{"formula": "BaAu2(SO4)4", "sg": "C2/m", "case": "(100) surface, ending in 2 O over S2O2", "xc": "DFT-r2SCAN", "occupied surface-state energy referenced to the valence band top [eV]": 0.38, "mean in-plane tensile surface stress [N/m]": -0.1}
{"formula": "(10-12)-oriented Ca₂NI surface", "sg": "P6₃/mmc", "case": "top layer a half layer of Ca, then CaI", "xc": "DFT-r2SCAN", "occupied surface-state energy referenced to the valence band top [eV]": 0.32, "energy of the lowest unoccupied surface state below the CBM [eV]": 0.75, "mean in-plane tensile surface stress [N/m]": 0.9}
{"formula": "(11-20)-oriented BaGeSi₃O₉ surface", "sg": "P-6c2", "case": "top layer a half layer of Si₂O₆, then Si", "xc": "DFT-r2SCAN", "occupied surface-state energy referenced to the valence band top [eV]": 1.81, "energy of the lowest unoccupied surface state below the CBM [eV]": 1.38, "mean in-plane tensile surface stress [N/m]": 0.4}
{"formula": "(001)-oriented CrO₂F₂ surface", "sg": "P2₁/c", "case": "top layer F, then O", "xc": "r2SCAN+rVV10", "occupied surface-state energy referenced to the valence band top [eV]": 0.12, "mean in-plane tensile surface stress [N/m]": -0.2}
{"formula": "(010)-oriented BaMo₂(P₂O₇)₂ surface", "sg": "C2/c", "case": "top layer 2 O (out of 6 O), then a half layer of Ba, 2 P, 4 O (out of 6 O) and 2 O", "xc": "r2SCAN+U", "occupied surface-state energy referenced to the valence band top [eV]": 0.50, "energy of the lowest unoccupied surface state below the CBM [eV]": 1.83, "mean in-plane tensile surface stress [N/m]": 0.6}
{"formula": "KBaFeO3", "sg": "Cmce", "case": "(001) surface, ending in O over Ba", "xc": "r2SCAN+U", "occupied surface-state energy referenced to the valence band top [eV]": 0.23, "mean in-plane tensile surface stress [N/m]": 1.1}
{"formula": "(11-1)-oriented M'-type GdTaO₄ surface", "case": "top layer O, then 2 O", "xc": "DFT-r2SCAN", "occupied surface-state energy referenced to the valence band top [eV]": 0.24, "mean in-plane tensile surface stress [N/m]": 2.3}
{"formula": "zircon (ZrSiO₄)", "case": "(110) facet, top layer 2 O, then ZrSi", "xc": "DFT-r2SCAN", "occupied surface-state energy referenced to the valence band top [eV]": 0.26, "energy of the lowest unoccupied surface state below the CBM [eV]": 0.14, "mean in-plane tensile surface stress [N/m]": 3.0}
{"formula": "(100)-oriented Ba₃GaS₄Br surface", "sg": "Pnma", "case": "top layer Br, then S", "xc": "r2SCAN+rVV10", "occupied surface-state energy referenced to the valence band top [eV]": 0.66, "energy of the lowest unoccupied surface state below the CBM [eV]": 0.27, "mean in-plane tensile surface stress [N/m]": -0.3}
{"formula": "Ba5B4O10F2", "sg": "C2/c", "case": "(001) surface, ending in 2 O over B and O", "xc": "DFT-r2SCAN", "occupied surface-state energy referenced to the valence band top [eV]": 0.47, "energy of the lowest unoccupied surface state below the CBM [eV]": 0.65, "mean in-plane tensile surface stress [N/m]": -0.3}
{"formula": "KMo2O2Cl7", "sg": "C2/c", "case": "(001) surface, ending in Cl over Cl", "xc": "r2SCAN+U+rVV10", "occupied surface-state energy referenced to the valence band top [eV]": 0.27, "mean in-plane tensile surface stress [N/m]": 0.1}
{"formula": "(11-2)-oriented Na₃CoO₃ surface", "sg": "P-1", "case": "top layer Na, then O", "xc": "r2SCAN+U", "occupied surface-state energy referenced to the valence band top [eV]": 0.34, "mean in-plane tensile surface stress [N/m]": 0.3}
{"formula": "Er3CuSiS7", "sg": "P63", "case": "(11-20) surface, ending in Er (out of ErS) over Er, S (out of ErS) and 2 S", "xc": "DFT-r2SCAN", "remark": "4f levels left out", "occupied surface-state energy referenced to the valence band top [eV]": 0.13, "energy of the lowest unoccupied surface state below the CBM [eV]": 0.59, "mean in-plane tensile surface stress [N/m]": 0.1}
{"formula": "G-La2Si2O7", "sg": "P21/c", "case": "(001) surface, ending in 2 O over La and SiO", "xc": "DFT-r2SCAN", "occupied surface-state energy referenced to the valence band top [eV]": 0.65, "energy of the lowest unoccupied surface state below the CBM [eV]": 0.76, "mean in-plane tensile surface stress [N/m]": -0.2}
{"formula": "(01-12)-oriented NASICON-type MnTi₄(PO₄)₆ surface", "case": "top layer P, then 2 O", "xc": "r2SCAN+U", "occupied surface-state energy referenced to the valence band top [eV]": 1.12, "mean in-plane tensile surface stress [N/m]": 0.8}
{"formula": "(10-11)-oriented 2H-CuAlO₂ surface", "case": "top layer a half layer of Al, then O", "xc": "DFT-r2SCAN", "occupied surface-state energy referenced to the valence band top [eV]": 0.20, "energy of the lowest unoccupied surface state below the CBM [eV]": 1.19, "mean in-plane tensile surface stress [N/m]": -0.1}
{"formula": "(11-26)-oriented BaCa₆O(PO₄)₄ surface", "sg": "R-3m", "case": "top layer a half layer of O, then Ca, O, a half layer of O and O", "xc": "DFT-r2SCAN", "occupied surface-state energy referenced to the valence band top [eV]": 0.13, "energy of the lowest unoccupied surface state below the CBM [eV]": 0.42, "mean in-plane tensile surface stress [N/m]": 0.4}
{"formula": "zavaritskite (BiOF)", "sg": "P4/nmm", "case": "(101) surface, ending in F over O", "xc": "DFT-r2SCAN", "occupied surface-state energy referenced to the valence band top [eV]": 0.19, "mean in-plane tensile surface stress [N/m]": -0.6}
{"formula": "SrRu2O6", "sg": "P63/mcm", "case": "(0001) surface, ending in half a plane of Sr over 3 O", "xc": "DFT-r2SCAN", "occupied surface-state energy referenced to the valence band top [eV]": 0.16, "mean in-plane tensile surface stress [N/m]": -1.1}
{"formula": "Tm6ReO12", "sg": "R-3", "case": "(14-50) surface, ending in 2 O over Tm6ReO8", "xc": "DFT-r2SCAN", "remark": "4f levels left out", "occupied surface-state energy referenced to the valence band top [eV]": 0.20, "mean in-plane tensile surface stress [N/m]": 0.2}
{"formula": "(11-20)-oriented 4H-AlN surface", "case": "top layer AlN, then AlN", "xc": "DFT-r2SCAN", "occupied surface-state energy referenced to the valence band top [eV]": 0.40, "energy of the lowest unoccupied surface state below the CBM [eV]": 0.76, "mean in-plane tensile surface stress [N/m]": -0.8}
{"formula": "(110)-oriented elpasolite Cs₂NaInF₆ surface", "case": "top layer 2 F, then Cs₂NaInF₂", "xc": "DFT-r2SCAN", "occupied surface-state energy referenced to the valence band top [eV]": 0.78, "mean in-plane tensile surface stress [N/m]": 0.0}
{"formula": "(110)-oriented antifluorite K₂Te surface", "case": "top layer a half layer of K₂Te, then K₂Te", "xc": "r2SCAN+rVV10", "occupied surface-state energy referenced to the valence band top [eV]": 0.58, "mean in-plane tensile surface stress [N/m]": 0.1}
{"formula": "(101)-oriented CaSeO₄ surface", "sg": "I4₁/a", "case": "top layer Ca, then O", "xc": "DFT-r2SCAN", "occupied surface-state energy referenced to the valence band top [eV]": 0.24, "mean in-plane tensile surface stress [N/m]": 0.6}
{"formula": "(31-1)-oriented BaAl₄O₇ surface", "sg": "C2/c", "case": "top layer O (out of AlO), then a half layer of O, Al (out of AlO) and O", "xc": "DFT-r2SCAN", "occupied surface-state energy referenced to the valence band top [eV]": 0.62, "mean in-plane tensile surface stress [N/m]": 0.9}
{"formula": "(210)-oriented NiHfF₆ surface", "sg": "Fm-3m", "case": "top layer F (out of NiHfF₄), then a half layer of F, NiHfF₃ (out of NiHfF₄) and 2 F", "xc": "r2SCAN+U", "occupied surface-state energy referenced to the valence band top [eV]": 0.12, "energy of the lowest unoccupied surface state below the CBM [eV]": 1.54, "mean in-plane tensile surface stress [N/m]": 0.4}
{"formula": "(001)-oriented CaV₂O₄ surface", "sg": "Fddd", "case": "top layer a half layer of Ca, then 2 O", "xc": "r2SCAN+U", "occupied surface-state energy referenced to the valence band top [eV]": 0.20, "mean in-plane tensile surface stress [N/m]": -0.9}
{"formula": "(210)-oriented CsBiNb₂O₇ surface", "sg": "Pmc2₁", "case": "top layer a half layer of O, then NbO₂", "xc": "DFT-r2SCAN", "occupied surface-state energy referenced to the valence band top [eV]": 0.49, "mean in-plane tensile surface stress [N/m]": -0.1}
{"formula": "(110)-oriented α-Mn₂SiO₄ surface", "case": "top layer 2 O, then SiO", "xc": "r2SCAN+U", "occupied surface-state energy referenced to the valence band top [eV]": 0.79, "energy of the lowest unoccupied surface state below the CBM [eV]": 0.41, "mean in-plane tensile surface stress [N/m]": -0.1}
{"formula": "NaCu(SO4)F", "sg": "C2/c", "case": "(110) surface, ending in O over Na", "xc": "DFT-r2SCAN", "occupied surface-state energy referenced to the valence band top [eV]": 0.35, "mean in-plane tensile surface stress [N/m]": 0.7}
{"formula": "LiScF4", "sg": "I41/a", "case": "(112) surface, ending in F over F and F", "xc": "DFT-r2SCAN", "occupied surface-state energy referenced to the valence band top [eV]": 0.40, "mean in-plane tensile surface stress [N/m]": 1.7}
{"formula": "(3-2-12)-oriented Sr₆YGa(BO₃)₆ surface", "sg": "R-3", "case": "top layer O, then O and 2 O", "xc": "DFT-r2SCAN", "occupied surface-state energy referenced to the valence band top [eV]": 1.22, "energy of the lowest unoccupied surface state below the CBM [eV]": 0.69, "mean in-plane tensile surface stress [N/m]": -0.6}